Relaxed structures from a DFT study of Au on W's site at the ⟨100⟩ edge dislocation in W (Im-3m)

They can include metastable forms and reference structures, such as a clean host or a free molecule. Learned potentials proposed many of the starting structures, and made any amorphous part.

The defect in the dipole's cell (AuW587), relaxed in PBEsol with the first 378 atoms held:
588
Lattice="33.445 0 0 0.0809 31.2054 2.2307 0 0 8.9226" pbc="T T T"
W 2.45 0.112 2.232
W 15.821 0.064 2.232
W 5.795 0.27 2.232
W 12.425 0.322 2.232
W 9.115 0.389 2.233
W 24.232 1.835 2.231
W 20.968 1.888 2.232
W 27.504 1.912 2.231
W 30.802 2.045 2.232
W 17.658 2.068 2.232
W 0.664 2.185 2.232
W 3.999 2.333 2.232
W 14.274 2.309 2.232
W 7.396 2.539 2.232
W 10.779 2.627 2.232
W 22.636 4.068 2.231
W 25.859 4.076 2.231
W 19.402 4.161 2.232
W 29.096 4.163 2.231
W 16.137 4.323 2.232
W 32.348 4.284 2.231
W 2.171 4.414 2.232
W 12.809 4.541 2.233
W 5.481 4.56 2.232
W 8.957 4.834 2.232
W 21.084 6.326 2.231
W 24.266 6.288 2.231
W 27.449 6.329 2.231
W 17.896 6.437 2.232
W 30.641 6.422 2.231
W 0.392 6.541 2.232
W 14.69 6.59 2.232
W 3.595 6.667 2.232
W 11.393 6.681 2.233
W 6.807 6.814 2.232
W 22.718 8.534 2.231
W 25.854 8.534 2.232
W 19.59 8.608 2.232
W 28.993 8.598 2.231
W 16.487 8.743 2.232
W 32.126 8.707 2.232
W 1.792 8.837 2.232
W 13.454 8.913 2.232
W 4.85 8.987 2.232
W 7.802 9.185 2.233
W 10.563 9.183 2.232
W 21.205 10.814 2.231
W 24.3 10.77 2.231
W 27.401 10.803 2.231
W 18.135 10.932 2.232
W 30.495 10.9 2.231
W 0.12 11.032 2.232
W 15.109 11.109 2.232
W 3.159 11.185 2.232
W 12.132 11.34 2.232
W 6.156 11.366 2.233
W 9.147 11.52 2.232
W 28.918 13.105 2.231
W 31.969 13.237 2.232
W 1.557 13.392 2.232
W 13.679 13.516 2.232
W 4.576 13.559 2.232
W 7.603 13.698 2.233
W 10.657 13.694 2.232
W 33.437 15.603 2.232
W 3.022 15.76 2.233
W 6.063 15.893 2.233
W 9.124 15.944 2.233
W 12.184 15.875 2.233
W 1.46 17.969 2.232
W 4.512 18.101 2.233
W 7.584 18.179 2.233
W 10.661 18.172 2.233
W 2.935 20.306 2.233
W 6.028 20.403 2.233
W 9.13 20.437 2.233
W 1.303 22.499 2.233
W 4.436 22.608 2.233
W 7.576 22.673 2.232
W 10.712 22.672 2.233
W 2.789 24.784 2.233
W 5.981 24.877 2.233
W 9.164 24.918 2.233
W 1.082 26.922 2.233
W 4.334 27.044 2.233
W 7.571 27.131 2.233
W 10.794 27.138 2.233
W 32.765 29.021 2.232
W 2.628 29.161 2.232
W 5.926 29.295 2.233
W 12.462 29.318 2.232
W 9.198 29.371 2.233
W 30.98 31.095 2.232
W 0.782 0.036 4.463
W 4.119 0.189 4.463
W 14.101 0.205 4.463
W 7.46 0.346 4.463
W 10.766 0.388 4.463
W 25.863 1.861 4.462
W 19.317 1.969 4.462
W 29.15 1.976 4.462
W 32.454 2.115 4.462
W 15.971 2.182 4.463
W 2.324 2.257 4.463
W 5.684 2.424 4.463
W 12.457 2.529 4.462
W 9.075 2.605 4.463
W 21.022 4.102 4.462
W 24.245 4.059 4.462
W 27.475 4.113 4.462
W 17.77 4.238 4.462
W 30.719 4.221 4.462
W 0.532 4.348 4.462
W 14.488 4.428 4.463
W 3.808 4.481 4.462
W 7.179 4.674 4.463
W 10.594 4.912 4.462
W 22.674 6.297 4.462
W 25.855 6.3 4.462
W 19.489 6.374 4.462
W 29.042 6.37 4.462
W 16.29 6.512 4.463
W 32.237 6.48 4.462
W 1.988 6.603 4.462
W 5.187 6.731 4.463
W 13.061 6.655 4.463
W 8.479 6.904 4.462
W 24.284 8.525 4.462
W 21.151 8.563 4.462
W 27.423 8.559 4.462
W 30.56 8.65 4.462
W 18.032 8.67 4.462
W 0.24 8.77 4.463
W 14.951 8.826 4.463
W 3.329 8.908 4.463
W 11.968 9.009 4.462
W 6.335 9.067 4.464
W 9.197 9.36 4.463
W 22.75 10.782 4.462
W 25.85 10.777 4.462
W 28.95 10.845 4.462
W 19.666 10.865 4.462
W 16.614 11.014 4.463
W 32.033 10.962 4.462
W 1.644 11.107 4.463
W 13.614 11.212 4.463
W 4.661 11.273 4.463
W 7.637 11.475 4.463
W 10.658 11.481 4.463
W 30.446 13.166 4.462
W 0.043 13.313 4.463
W 15.179 13.408 4.463
W 3.068 13.475 4.463
W 6.085 13.639 4.463
W 12.176 13.619 4.463
W 9.13 13.722 4.463
W 31.923 15.524 4.463
W 1.507 15.683 4.463
W 4.54 15.831 4.463
W 13.7 15.797 4.463
W 7.59 15.933 4.464
W 10.656 15.926 4.463
W 33.387 17.894 4.463
W 2.984 18.04 4.463
W 12.194 18.133 4.463
W 6.046 18.15 4.464
W 9.123 18.187 4.464
W 1.396 20.244 4.463
W 4.48 20.361 4.463
W 7.579 20.429 4.463
W 10.68 20.424 4.464
W 2.869 22.557 4.463
W 6.007 22.647 4.463
W 9.146 22.681 4.463
W 1.193 24.726 4.463
W 4.387 24.836 4.464
W 7.574 24.906 4.463
W 10.756 24.91 4.463
W 32.898 26.858 4.463
W 2.711 26.986 4.463
W 5.955 27.093 4.463
W 9.185 27.148 4.463
W 12.408 27.104 4.463
W 0.975 29.091 4.463
W 4.28 29.231 4.463
W 14.113 29.237 4.463
W 7.566 29.345 4.463
W 10.829 29.363 4.463
W 32.647 31.17 4.463
W 2.45 0.112 6.693
W 15.821 0.064 6.694
W 5.795 0.27 6.694
W 12.425 0.322 6.694
W 9.115 0.389 6.694
W 24.232 1.835 6.693
W 20.968 1.888 6.693
W 27.504 1.912 6.693
W 30.802 2.045 6.693
W 17.658 2.068 6.693
W 0.664 2.185 6.693
W 3.999 2.333 6.693
W 14.274 2.309 6.694
W 7.396 2.539 6.694
W 10.779 2.627 6.694
W 22.636 4.068 6.693
W 25.859 4.076 6.693
W 19.402 4.161 6.693
W 29.096 4.163 6.693
W 16.137 4.323 6.693
W 32.348 4.284 6.693
W 2.171 4.414 6.693
W 12.809 4.541 6.694
W 5.481 4.56 6.694
W 8.957 4.834 6.694
W 21.084 6.326 6.693
W 24.266 6.288 6.693
W 27.449 6.329 6.693
W 17.896 6.437 6.693
W 30.641 6.422 6.693
W 0.392 6.541 6.693
W 14.69 6.59 6.693
W 3.595 6.667 6.693
W 11.393 6.681 6.694
W 6.807 6.814 6.693
W 22.718 8.534 6.693
W 25.854 8.534 6.693
W 19.59 8.608 6.693
W 28.993 8.598 6.693
W 16.487 8.743 6.693
W 32.126 8.707 6.693
W 1.792 8.837 6.693
W 13.454 8.913 6.693
W 4.85 8.987 6.694
W 7.802 9.185 6.694
W 10.563 9.183 6.694
W 21.205 10.814 6.693
W 24.3 10.77 6.692
W 27.401 10.803 6.693
W 18.135 10.932 6.693
W 30.495 10.9 6.693
W 0.12 11.032 6.693
W 15.109 11.109 6.693
W 3.159 11.185 6.693
W 12.132 11.34 6.693
W 6.156 11.366 6.694
W 9.147 11.52 6.694
W 28.918 13.105 6.693
W 31.969 13.237 6.693
W 1.557 13.392 6.693
W 13.679 13.516 6.694
W 4.576 13.559 6.694
W 7.603 13.698 6.694
W 10.657 13.694 6.694
W 33.437 15.603 6.694
W 3.022 15.76 6.694
W 6.063 15.893 6.694
W 9.124 15.944 6.694
W 12.184 15.875 6.694
W 1.46 17.969 6.694
W 4.512 18.101 6.694
W 7.584 18.179 6.694
W 10.661 18.172 6.694
W 2.935 20.306 6.694
W 6.028 20.403 6.694
W 9.13 20.437 6.694
W 1.303 22.499 6.694
W 4.436 22.608 6.694
W 7.576 22.673 6.694
W 10.712 22.672 6.694
W 2.789 24.784 6.694
W 5.981 24.877 6.694
W 9.164 24.918 6.694
W 1.082 26.922 6.694
W 4.334 27.044 6.694
W 7.571 27.131 6.694
W 10.794 27.138 6.694
W 32.765 29.021 6.693
W 2.628 29.161 6.694
W 5.926 29.295 6.694
W 12.462 29.318 6.694
W 9.198 29.371 6.694
W 30.98 31.095 6.693
W 0.782 0.036 8.924
W 4.119 0.189 8.924
W 14.101 0.205 8.925
W 7.46 0.346 8.925
W 10.766 0.388 8.925
W 25.863 1.861 8.924
W 19.317 1.969 8.924
W 29.15 1.976 8.924
W 32.454 2.115 8.924
W 15.971 2.182 8.924
W 2.324 2.257 8.924
W 5.684 2.424 8.925
W 12.457 2.529 8.924
W 9.075 2.605 8.925
W 21.022 4.102 8.924
W 24.245 4.059 8.924
W 27.475 4.113 8.924
W 17.77 4.238 8.924
W 30.719 4.221 8.924
W 0.532 4.348 8.924
W 14.488 4.428 8.925
W 3.808 4.481 8.924
W 7.179 4.674 8.924
W 10.594 4.912 8.924
W 22.674 6.297 8.924
W 25.855 6.3 8.924
W 19.489 6.374 8.924
W 29.042 6.37 8.923
W 16.29 6.512 8.924
W 32.237 6.48 8.924
W 1.988 6.603 8.924
W 5.187 6.731 8.925
W 13.061 6.655 8.925
W 8.479 6.904 8.924
W 24.284 8.525 8.924
W 21.151 8.563 8.924
W 27.423 8.559 8.924
W 30.56 8.65 8.924
W 18.032 8.67 8.924
W 0.24 8.77 8.924
W 14.951 8.826 8.924
W 3.329 8.908 8.924
W 11.968 9.009 8.924
W 6.335 9.067 8.925
W 9.196 9.36 8.925
W 22.75 10.782 8.924
W 25.85 10.777 8.924
W 28.95 10.845 8.924
W 19.666 10.865 8.924
W 16.614 11.014 8.925
W 32.033 10.962 8.924
W 1.644 11.107 8.925
W 13.614 11.212 8.924
W 4.661 11.273 8.925
W 7.637 11.475 8.925
W 10.658 11.481 8.925
W 30.446 13.166 8.924
W 0.043 13.313 8.925
W 15.179 13.408 8.924
W 3.068 13.475 8.924
W 6.085 13.639 8.925
W 12.176 13.619 8.925
W 9.13 13.722 8.925
W 31.923 15.524 8.924
W 1.507 15.683 8.924
W 4.54 15.831 8.924
W 13.7 15.797 8.924
W 7.59 15.933 8.924
W 10.656 15.926 8.924
W 33.387 17.894 8.923
W 2.984 18.04 8.924
W 12.194 18.133 8.924
W 6.046 18.15 8.924
W 9.123 18.187 8.924
W 1.396 20.244 8.924
W 4.48 20.361 8.924
W 7.579 20.429 8.924
W 10.68 20.424 8.924
W 2.869 22.557 8.924
W 6.007 22.647 8.924
W 9.146 22.681 8.924
W 1.193 24.726 8.924
W 4.387 24.836 8.924
W 7.574 24.906 8.924
W 10.756 24.91 8.924
W 32.898 26.858 8.924
W 2.711 26.986 8.924
W 5.955 27.093 8.924
W 9.185 27.148 8.924
W 12.408 27.104 8.924
W 0.975 29.091 8.924
W 4.28 29.231 8.924
W 14.113 29.237 8.924
W 7.566 29.345 8.924
W 10.829 29.363 8.924
W 32.647 31.17 8.924
W 22.769 13.033 2.231
W 25.847 13.027 2.231
W 19.709 13.133 2.232
W 16.683 13.307 2.232
W 21.245 15.328 2.231
W 24.308 15.259 2.231
W 27.368 15.313 2.231
W 30.407 15.448 2.232
W 18.22 15.505 2.232
W 15.209 15.704 2.232
W 22.775 17.501 2.231
W 25.821 17.515 2.231
W 28.848 17.649 2.231
W 19.759 17.699 2.231
W 31.869 17.816 2.232
W 16.753 17.904 2.232
W 13.723 18.074 2.232
W 24.251 19.705 2.231
W 21.329 19.875 2.232
W 27.251 19.855 2.231
W 30.26 20.023 2.232
W 18.34 20.109 2.232
W 33.306 20.174 2.232
W 15.303 20.277 2.232
W 12.227 20.393 2.232
W 25.564 22.032 2.231
W 28.555 22.219 2.232
W 20.049 22.311 2.232
Au 22.866 22.326 2.231
W 31.631 22.368 2.232
W 16.97 22.464 2.231
W 13.846 22.597 2.232
W 26.631 24.384 2.231
W 29.837 24.534 2.232
W 18.746 24.619 2.232
W 33.038 24.664 2.232
W 15.536 24.765 2.232
W 22.104 24.762 2.231
W 12.346 24.879 2.232
W 24.595 26.382 2.232
W 27.961 26.642 2.232
W 20.554 26.729 2.232
W 31.261 26.79 2.232
W 17.284 26.883 2.232
W 14.026 27.042 2.232
W 22.666 28.566 2.231
W 26.058 28.68 2.231
W 19.105 28.923 2.231
W 29.436 28.875 2.232
W 15.764 29.138 2.232
W 24.315 30.814 2.231
W 21.006 30.878 2.232
W 27.641 30.941 2.232
W 17.596 31.149 2.232
W 22.888 26.263 4.434
W 22.601 1.841 4.462
W 24.308 13.017 4.461
W 21.235 13.071 4.461
W 27.384 13.057 4.462
W 18.192 13.211 4.462
W 22.774 15.273 4.462
W 25.842 15.271 4.46
W 19.727 15.405 4.46
W 28.89 15.376 4.462
W 16.715 15.606 4.463
W 24.301 17.478 4.463
W 21.253 17.576 4.464
W 27.34 17.573 4.459
W 30.358 17.734 4.462
W 18.256 17.804 4.459
W 15.241 17.997 4.462
W 22.77 19.691 4.474
W 25.78 19.738 4.462
W 28.759 19.937 4.459
W 19.826 19.995 4.459
W 31.781 20.099 4.462
W 16.823 20.195 4.458
W 13.767 20.341 4.462
W 24.198 21.833 4.473
W 27.07 22.141 4.458
W 21.465 22.177 4.524
W 30.095 22.295 4.463
W 18.492 22.385 4.46
W 33.188 22.435 4.462
W 15.403 22.535 4.463
W 12.28 22.642 4.462
W 24.98 24.291 4.48
W 28.249 24.469 4.461
W 20.388 24.566 4.458
W 31.442 24.6 4.463
W 17.141 24.692 4.459
W 13.941 24.83 4.463
W 26.269 26.53 4.468
W 29.625 26.723 4.462
W 18.923 26.78 4.472
W 15.655 26.966 4.463
W 24.37 28.603 4.46
W 20.973 28.671 4.46
W 27.755 28.785 4.462
W 31.107 28.95 4.462
W 17.447 29.027 4.467
W 22.664 30.814 4.461
W 25.973 30.863 4.463
W 19.329 31.002 4.465
W 29.313 31.019 4.463
W 22.77 13.031 6.693
W 25.847 13.026 6.693
W 19.709 13.132 6.693
W 16.682 13.304 6.693
W 21.245 15.326 6.693
W 24.307 15.258 6.692
W 27.368 15.315 6.692
W 30.407 15.447 6.693
W 18.219 15.503 6.693
W 15.21 15.702 6.693
W 22.774 17.504 6.693
W 25.828 17.507 6.692
W 19.749 17.683 6.693
W 28.85 17.65 6.693
W 31.87 17.815 6.693
W 16.748 17.903 6.693
W 13.721 18.073 6.693
W 24.283 19.681 6.693
W 21.289 19.849 6.693
W 27.266 19.841 6.692
W 30.266 20.02 6.693
W 18.324 20.096 6.693
W 33.308 20.173 6.693
W 15.299 20.275 6.693
W 12.226 20.392 6.693
W 22.864 21.983 6.693
W 25.63 22.023 6.692
W 28.58 22.214 6.693
W 19.957 22.293 6.693
W 31.638 22.366 6.693
W 16.939 22.462 6.693
W 13.84 22.597 6.694
W 26.629 24.388 6.693
W 22.052 24.528 6.692
W 29.836 24.535 6.693
W 18.745 24.617 6.693
W 33.038 24.664 6.694
W 15.535 24.766 6.693
W 12.346 24.879 6.694
W 24.491 26.377 6.693
W 27.959 26.646 6.693
W 20.638 26.67 6.693
W 31.262 26.791 6.693
W 17.287 26.882 6.693
W 14.025 27.044 6.693
W 22.661 28.57 6.693
W 26.044 28.67 6.693
W 19.152 28.898 6.693
W 29.436 28.874 6.693
W 15.767 29.138 6.693
W 24.316 30.816 6.693
W 21.008 30.88 6.693
W 27.637 30.938 6.693
W 17.607 31.143 6.693
W 22.6 1.841 8.923
W 24.308 13.017 8.924
W 21.235 13.071 8.924
W 27.384 13.057 8.923
W 18.192 13.211 8.924
W 22.774 15.273 8.923
W 25.842 15.271 8.925
W 19.727 15.405 8.926
W 28.89 15.377 8.923
W 16.714 15.606 8.923
W 24.301 17.478 8.922
W 21.254 17.577 8.922
W 27.34 17.573 8.926
W 30.359 17.734 8.924
W 18.256 17.804 8.927
W 15.241 17.997 8.925
W 22.77 19.691 8.912
W 25.78 19.739 8.922
W 28.759 19.937 8.926
W 19.826 19.994 8.927
W 31.781 20.099 8.924
W 16.823 20.195 8.927
W 13.767 20.341 8.924
W 24.196 21.834 8.911
W 27.07 22.141 8.926
W 21.462 22.175 8.864
W 30.095 22.296 8.923
W 18.492 22.385 8.927
W 33.188 22.435 8.925
W 15.403 22.535 8.925
W 12.28 22.642 8.925
W 24.981 24.291 8.906
W 28.249 24.469 8.924
W 20.388 24.566 8.928
W 31.443 24.6 8.923
W 17.141 24.692 8.927
W 13.941 24.831 8.924
W 26.269 26.53 8.918
W 29.625 26.723 8.924
W 18.923 26.78 8.914
W 15.655 26.966 8.923
W 24.37 28.603 8.925
W 20.972 28.671 8.927
W 27.755 28.785 8.923
W 31.107 28.95 8.924
W 17.447 29.027 8.919
W 22.664 30.813 8.924
W 25.973 30.864 8.923
W 19.329 31.002 8.921
W 29.313 31.019 8.923
W 22.889 26.263 8.953
